DFT results

Formula, Symmetry, Theory, Result
Tl5Mg3Br12, "P-62m, #189", r2SCAN+rVV10, electron occupation of the 6s subshell per thallium atom 1.9; centroid of the occupied Tl 6s PDOS (EF = 0) -3.49 eV; electron occupation of the 6p subshell per thallium atom 0.9; electron occupation of the 4p subshell per bromine atom 5.5; centroid of the occupied Br 4p PDOS (EF = 0) -1.89 eV
TlPbBiCl6, "P-31c, #163", r2SCAN+rVV10, electron occupation of the 6s subshell per bismuth atom 2.0; occupied Bi 6s band center relative to the valence band maximum -9.33 eV; electron occupation of the 6p subshell per bismuth atom 1.8; electron occupation of the 3p subshell per chlorine atom 5.5; occupied Cl 3p band center relative to the valence band maximum -2.19 eV